* AcInO3 (space group Pnma): HSE06 hybrid DFT calculated direct band gap 3.92 eV
* Be2SrF6 (space group I4/mcm): HSE06 hybrid DFT calculated direct band gap 9.78 eV, density 3.26 g/cm3, energy relative to the most stable decomposition products 67 meV atom⁻¹
* Ba2ZnPuO6 (space group Fm-3m): HSE06 hybrid DFT calculated direct band gap 3.53 eV
* ScNaRb2Cl6 (space group Fm-3m): HSE06 hybrid DFT calculated direct band gap 5.54 eV
* tetragonal zircon BiVO4 (space group I41/amd): HSE06 hybrid DFT calculated direct band gap 3.75 eV
* Cu2MgZrO4 (space group I-4m2): r2SCANh calculated direct band gap 2.11 eV, density 5.84 g/cm3, energy relative to the most stable decomposition products 226 meV atom⁻¹
* Li3NbO4 (space group I-42m): HSE06 hybrid DFT calculated direct band gap 7.09 eV, density 3.24 g/cm3
* HgBiO2Br (space group Pbcn): HSE06 hybrid DFT calculated direct band gap 2.78 eV
* MnCd2I6 (space group Pm): r2SCAN+U calculated direct band gap 2.38 eV
* MgH2 (space group Pn-3m): HSE06 hybrid DFT calculated direct band gap 5.82 eV
* TiLuRbO4 (space group P4/nmm): DFT (PBE) calculated direct band gap 2.06 eV
* GaAuCs (space group I-42m): HSE06 hybrid DFT calculated direct band gap 0.71 eV